Crystal; Space group; Method; Bulk modulus [GPa]
Al4InCuS8; R3m, no. 160; r²SCAN; 92